Simulation summary

- a-InGaZnO$_{4}$ (low density, 4.75 g/cc), In atom (bonded to 5 O; 2.72 Å from the defect) at interstitial H (charge +1; as a hydroxyl; nearest metals Ga at 2.4 Å, In at 2.7 Å, Zn at 2.9 Å, In at 2.9 Å and Zn at 3.2 Å): DFT (r2SCAN) (remark: such values missed their lab check, which had only other elements; a learned potential made the glass) indium-115 quadrupolar coupling C_Q -210 MHz, quadrupole asymmetry parameter η 0.73
- amorphous In-Ga oxide (In:Ga = 3:1), In atom (bonded to 5 O; to 6 O without the defect; 2.04 Å from the defect) at an O vacancy (charge 0; the missing O was bonded to 1 In and 2 Ga; nearest metals Ga at 1.6 Å, Ga at 1.9 Å, In at 2.0 Å, Ga at 3.2 Å and In at 3.2 Å): LAK on r2SCAN geometries (remark: such values missed their lab check, which had only other elements; a learned potential made the glass; the sign means little, as η is near 1) indium-115 quadrupolar coupling C_Q 59 MHz
- amorphous indium gallium zinc oxide with an atomic ratio of In:Ga:Zn = 2:1:1, In atom (with a share of the trapped electrons; neighbours O at 2.15, 2.19, 2.41, 2.41 and 2.47 Å; nearest metal In at 2.86 Å; 1.87 Å from the defect) at an O vacancy (charge 0; the missing O was bonded to 3 In and 1 Ga; nearest metals In at 1.5 Å, In at 1.9 Å, Ga at 2.4 Å, In at 2.8 Å and Zn at 3.2 Å): DFT (r2SCAN) (remark: such values missed their lab check, which had only other elements; a learned potential made the glass; includes a lasting rearrangement of the glass) indium-115 quadrupolar coupling C_Q -344 MHz, quadrupole asymmetry parameter η 0.43
- amorphous indium gallium zinc oxide with an atomic ratio of In:Ga:Zn = 4:1:1, In atom (bonded to 5 O; to 4 O without the defect; 3.90 Å from the defect) at an O vacancy holding one H (charge +1; as H on metal; the missing O was bonded to 4 In; nearest metals In at 2.0 Å, In at 2.1 Å, In at 2.2 Å, In at 2.8 Å and In at 3.7 Å): LAK on r2SCAN geometries (remark: such values missed their lab check, which had only other elements; a learned potential made the glass) indium-115 quadrupolar coupling C_Q -308 MHz